Simulation summary

When a neutral Au vacancy (V_Au) (site 2 of 7) in InAu14Pd (Amm2) (32-atom supercell) is calculated with optPBE-vdW, the DOS near E_F (about ±0.4 eV) is 0.285 states/eV per atom. We ran PET-OMat-S (machine-learned potential) on PtFeTa4 (P4/mcc) and found that its lowest optical-branch frequency at the BZ center (negative for an imaginary mode) is 77.26 cm^-1. We ran HSEsol on the Ga6LaCa2 (10-10) surface (P6/mmm) (film 12.7 angstroms in thickness) and found that its workfunction is 4.26 eV. We ran BEEF-vdW on a neutral N vacancy (V_N) (site 3 of 5) in WNb6C2N5 (P1) (28-atom supercell) and found that its DOS near E_F (about ±0.4 eV) is 0.298 states/eV per atom. We ran OFR2 on a neutral Se vacancy (Vac_Se) in Ni3VSe4 (P-43m) (32-atom supercell) and found that its DOS near E_F (about ±0.4 eV) is 0.792 states/eV per atom. When the Au5Pd4Sc (001) surface (P-1) (film 12.1 angstroms in thickness) is calculated with DFT-PBEsol, the workfunction is 5.05 eV. When FeCoPt4Ni4 (P4mm) is calculated with HISS, the DOS near E_F (about ±0.2 eV) is 0.333 states/eV per atom, the DOS spin polarization near E_F is -39.00 % and the largest single-site spin moment (m_max) is 3.443 μB. When a neutral P-on-In antisite (P_In) (next to 2 N) in In4NPAs2 (Pmm2) (32-atom cell, μ_i = μ_i(pure element)) is calculated with DFT-r2SCAN, the defect formation energy is 1.35 eV. When Al-site Mn (Mn_Al) in Al2Ru (I4/mmm) (1 out of 32) is calculated with r2SCAN+rVV10, the ΔE_sub is 1.04 eV. We ran r2SCAN+SOC on YNi4Sb2 (P42/mnm) and found that its DOS near E_F (about ±0.4 eV) is 0.760 states/eV per atom. When Hf2TiPtS8 (P2/m) is calculated with HSE06+D3, the optical transition energy (median) is 4.526 eV. When Si-site Ga (Ga_Si) (10-fold site) in Ce5Si3 (I4/mcm) (1 out of 12) is calculated with DFT-PBEsol, the cell parameter a is 7.645 Å, the unit cell dimension c is 12.59 Å, the doped-site bond distance d_avg, averaged over the 10 nearest neighbours is 3.105 Å and the relative change in volume per atom is 0.402 %.